Simulation summary

1. Ba-Ta co-doped Pbcn Hf0.5Zr0.5O2 (6.25 cat.% Ba, 12.5 cat.% Ta), stress-free, one quasi-random Hf13Zr13Ta4Ba2O64 cell: r2SCAN+rVV10 effective coordination number around Ba 7.1, average bond length of Ba 2.573 Å, effective coordination number around O 2.7, average bond length of O 2.078 Å